Simulation summary

Ca4Ag3Ga intermetallic [P4/mmm, #123]
functional: DFT (r2SCAN)
modulus of rigidity (G): 20.2 GPa
Young's modulus (Y): 52.0 GPa
Poisson's ratio σ: 0.29
density ρ: 4.63 g/cm3
bulk modulus (K): 40.9 GPa
elastic anisotropy (universal index): 0.37

Hf2V3Ru [R-3m]
functional: DFT (r2SCAN)
ε_2^inter(0.5 eV): 75
ε_2^inter(0.75 eV): 60
ε_2^inter(1 eV): 40
ε_2^inter(1.25 eV): 40
ε_2^inter(1.5 eV): 46
ε_2^inter(2 eV): 37